DFT results

1. Mg4SSe2Te (P3m1): PET-MAD-S 1.6 (machine-learned potential) shear modulus (Hill average) 16.79 GPa, Young's modulus (Hill average) 44.89 GPa, elastic constant C11 70.07 GPa, elastic constant C12 36.08 GPa, elastic constant C13 31.96 GPa, elastic constant C33 72.55 GPa
2. Ca1 Ge4 Ni4 Zr1 (C2/m): PET-OMat-S (machine-learned potential) shear modulus (Hill average) 44.25 GPa, Young's modulus (Hill average) 118.3 GPa